Calculations on Ta at the Σ3 (110) twist grain boundary in bcc Mo (substituting for Mo, 1.19 solute atoms per nm²) with r²SCAN + Landauer transport (remark: this method missed its lab check on pure metals' clean boundaries; the solute hardly binds there; the solute's site lies off the boundary plane; may not be converged) yield a specific resistance added to the clean boundary's of 0.023 fΩ m², a specific resistance of 0.783 fΩ m², a mean electron reflection probability of 47.5 % and a Landauer conductance per area of 0.6070 ×10¹⁵ S/m².

With PBEsol + Landauer transport, we obtain for N_i at the fcc Cu asymmetric Σ75 (3 -4 0)/(2 -11 10) GB (52.2° misorientation) (site ranked 47 of 90 from the most stable by a learned potential, 1.04 solute atoms per nm²) (remark: the same calculation in r2SCAN missed its lab check on pure metals' clean boundaries; may depend on the cell's size) a specific resistance added to the clean boundary's of 0.117 fΩ m², a specific resistance of 0.313 fΩ m², a mean electron reflection probability of 26.8 % and a Landauer conductance per area of 0.8562 ×10¹⁵ S/m².